{"formula": "trigonal In3Ag8La", "sg": "#156", "xc": "r2SCAN", "occupation n_5d per La atom": 2.3, "EF-referenced center of mass of the occupied La 5d partial DOS [eV]": -2.56, "occupation n_4f per La atom": 0.2, "EF-referenced center of mass of the occupied La 4f partial DOS [eV]": -2.00, "occupation n_4d per Ag atom": 9.8, "EF-referenced center of mass of the occupied Ag 4d partial DOS [eV]": -4.97}
{"formula": "Na2HPO3·5H2O", "sg": "Pmn21", "xc": "r²SCAN+rVV10", "occupation n_1s per H atom": 0.4, "band center ε_1s − E_VBM of occupied H states [eV]": -5.77, "occupation n_3p per P atom": 1.5, "band center ε_3p − E_VBM of occupied P states [eV]": -4.63, "occupation n_2p per O atom": 5.1, "band center ε_2p − E_VBM of occupied O states [eV]": -2.65}
{"formula": "SrLa2SnO", "sg": "P4/mmm", "xc": "r²SCAN+rVV10", "occupation n_5p per Sn atom": 3.3, "EF-referenced center of mass of the occupied Sn 5p partial DOS [eV]": -2.15, "occupation n_2p per O atom": 4.8, "EF-referenced center of mass of the occupied O 2p partial DOS [eV]": -5.55}
{"formula": "orthorhombic GaPd14Te", "sg": "#38", "xc": "r2SCAN", "occupation n_5s per Te atom": 1.7, "EF-referenced center of mass of the occupied Te 5s partial DOS [eV]": -12.76, "occupation n_5p per Te atom": 3.7, "EF-referenced center of mass of the occupied Te 5p partial DOS [eV]": -5.77}
{"formula": "tetragonal Pt2Pd4Ca", "sg": "#139", "xc": "r2SCAN", "occupation n_4d per Pd atom": 9.4, "EF-referenced center of mass of the occupied Pd 4d partial DOS [eV]": -2.44, "occupation n_5d per Pt atom": 9.0, "EF-referenced center of mass of the occupied Pt 5d partial DOS [eV]": -3.18}
{"formula": "Cs2LiCr(CN)6", "sg": "Fm-3m", "xc": "r2SCAN", "occupation n_5p per Cs atom": 6.0, "band center ε_5p − E_VBM of occupied Cs states [eV]": -6.87, "occupation n_3d per Cr atom": 4.6, "band center ε_3d − E_VBM of occupied Cr states [eV]": -1.63, "occupation n_2p per C atom": 2.6, "band center ε_2p − E_VBM of occupied C states [eV]": -2.67}
{"formula": "hexagonal Ga3PdRu2Sc3", "sg": "#189", "xc": "r2SCAN", "occupation n_3d per Sc atom": 1.8, "EF-referenced center of mass of the occupied Sc 3d partial DOS [eV]": -2.11, "occupation n_4d per Ru atom": 7.5, "EF-referenced center of mass of the occupied Ru 4d partial DOS [eV]": -2.09, "occupation n_4d per Pd atom": 9.2, "EF-referenced center of mass of the occupied Pd 4d partial DOS [eV]": -3.78}
{"formula": "Cs2NaWCl6", "sg": "Fm-3m", "xc": "r²SCAN+U+rVV10", "occupation n_5p per Cs atom": 6.0, "band center ε_5p − E_VBM of occupied Cs states [eV]": -7.11, "occupation n_5d per W atom": 4.4, "band center ε_5d − E_VBM of occupied W states [eV]": -2.66, "occupation n_3p per Cl atom": 5.6, "band center ε_3p − E_VBM of occupied Cl states [eV]": -2.69}
{"formula": "K6CoS4", "sg": "P63mc", "xc": "r²SCAN+rVV10", "occupation n_3p per K atom": 6.0, "band center ε_3p − E_VBM of occupied K states [eV]": -14.05, "occupation n_3d per Co atom": 7.5, "band center ε_3d − E_VBM of occupied Co states [eV]": -2.14, "occupation n_3p per S atom": 5.3, "band center ε_3p − E_VBM of occupied S states [eV]": -1.75}
{"formula": "orthorhombic Ir3FeZr8", "sg": "#21", "xc": "r2SCAN", "occupation n_4d per Zr atom": 3.0, "EF-referenced center of mass of the occupied Zr 4d partial DOS [eV]": -1.93, "occupation n_3d per Fe atom": 6.8, "EF-referenced center of mass of the occupied Fe 3d partial DOS [eV]": -1.89, "occupation n_5d per Ir atom": 7.9, "EF-referenced center of mass of the occupied Ir 5d partial DOS [eV]": -3.48}
{"formula": "tetragonal SnCuNb2", "sg": "#123", "xc": "r2SCAN", "occupation n_4d per Nb atom": 4.4, "EF-referenced center of mass of the occupied Nb 4d partial DOS [eV]": -2.22, "occupation n_3d per Cu atom": 9.7, "EF-referenced center of mass of the occupied Cu 3d partial DOS [eV]": -3.31, "occupation n_5s per Sn atom": 1.2, "EF-referenced center of mass of the occupied Sn 5s partial DOS [eV]": -8.64}
{"formula": "Na5Nd4Ge4O16F", "sg": "I-4", "xc": "r2SCAN", "occupation n_2p per O atom": 5.0, "band center ε_2p − E_VBM of occupied O states [eV]": -1.57, "occupation n_2p per F atom": 5.6, "band center ε_2p − E_VBM of occupied F states [eV]": -3.11}
{"formula": "triclinic C14H32Gd2O28", "sg": "#2", "xc": "r²SCAN+rVV10", "occupation n_5d per Gd atom": 1.1, "band center ε_5d − E_VBM of occupied Gd states [eV]": -3.57, "occupation n_4f per Gd atom": 7.0, "band center ε_4f − E_VBM of occupied Gd states [eV]": -2.14, "occupation n_1s per H atom": 0.4, "band center ε_1s − E_VBM of occupied H states [eV]": -5.93}
{"formula": "monoclinic C13H8F2O", "sg": "#15", "xc": "r²SCAN+rVV10", "occupation n_2p per C atom": 2.7, "band center ε_2p − E_VBM of occupied C states [eV]": -4.53, "occupation n_1s per H atom": 0.7, "band center ε_1s − E_VBM of occupied H states [eV]": -5.52, "occupation n_2p per O atom": 4.6, "band center ε_2p − E_VBM of occupied O states [eV]": -2.73}
{"formula": "Mg2MnNbO6", "sg": "P1", "xc": "r²SCAN+U", "occupation n_3d per Mn atom": 4.9, "band center ε_3d − E_VBM of occupied Mn states [eV]": -3.63, "occupation n_4d per Nb atom": 2.5, "band center ε_4d − E_VBM of occupied Nb states [eV]": -4.73, "occupation n_2p per O atom": 5.1, "band center ε_2p − E_VBM of occupied O states [eV]": -3.22}
{"formula": "tetragonal InAu2Sr2", "sg": "#127", "xc": "r2SCAN", "occupation n_5d per Au atom": 9.8, "EF-referenced center of mass of the occupied Au 5d partial DOS [eV]": -4.67, "occupation n_5s per In atom": 1.7, "EF-referenced center of mass of the occupied In 5s partial DOS [eV]": -5.06, "occupation n_5p per In atom": 2.7, "EF-referenced center of mass of the occupied In 5p partial DOS [eV]": -1.66}
{"formula": "monoclinic ThCeBa2P4", "sg": "#10", "xc": "r²SCAN+rVV10", "occupation n_5f per Th atom": 0.5, "band center ε_5f − E_VBM of occupied Th states [eV]": -0.72, "occupation n_3p per P atom": 4.1, "band center ε_3p − E_VBM of occupied P states [eV]": -1.14}
{"formula": "orthorhombic SnLa2O5", "sg": "#55", "xc": "r2SCAN", "occupation n_5d per La atom": 1.1, "band center ε_5d − E_VBM of occupied La states [eV]": -2.41, "occupation n_4f per La atom": 0.2, "band center ε_4f − E_VBM of occupied La states [eV]": -1.65, "occupation n_5s per Sn atom": 0.7, "band center ε_5s − E_VBM of occupied Sn states [eV]": -6.16}
{"formula": "La3CoTe", "sg": "P63/m", "xc": "r²SCAN+rVV10", "occupation n_5s per Te atom": 1.6, "EF-referenced center of mass of the occupied Te 5s partial DOS [eV]": -12.27, "occupation n_5p per Te atom": 4.2, "EF-referenced center of mass of the occupied Te 5p partial DOS [eV]": -4.20}
{"formula": "triclinic C8H9I3O2Te", "sg": "#2", "xc": "r²SCAN+rVV10", "occupation n_2p per C atom": 2.8, "band center ε_2p − E_VBM of occupied C states [eV]": -5.15, "occupation n_1s per H atom": 0.7, "band center ε_1s − E_VBM of occupied H states [eV]": -5.42, "occupation n_2p per O atom": 4.1, "band center ε_2p − E_VBM of occupied O states [eV]": -4.79}
{"formula": "orthorhombic AgTeSe2", "sg": "#31", "xc": "r²SCAN+rVV10", "occupation n_4p per Se atom": 4.5, "EF-referenced center of mass of the occupied Se 4p partial DOS [eV]": -2.78}
{"formula": "In2Nb6VCl18", "sg": "R-3", "xc": "r²SCAN+U", "occupation n_5s per In atom": 2.0, "band center ε_5s − E_VBM of occupied In states [eV]": -3.66, "occupation n_5p per In atom": 0.6, "occupation n_4d per Nb atom": 3.7, "band center ε_4d − E_VBM of occupied Nb states [eV]": -3.27, "occupation n_3d per V atom": 3.5}
{"formula": "tetragonal InCu3Sr2Ge4", "sg": "#115", "xc": "r2SCAN", "occupation n_4s per Ge atom": 1.6, "EF-referenced center of mass of the occupied Ge 4s partial DOS [eV]": -8.42, "occupation n_4p per Ge atom": 3.3, "EF-referenced center of mass of the occupied Ge 4p partial DOS [eV]": -2.82}
{"formula": "tetragonal UKSi2O7", "sg": "#127", "xc": "r²SCAN+U", "occupation n_3p per Si atom": 0.9, "band center ε_3p − E_VBM of occupied Si states [eV]": -5.30, "occupation n_2p per O atom": 5.0, "band center ε_2p − E_VBM of occupied O states [eV]": -3.36}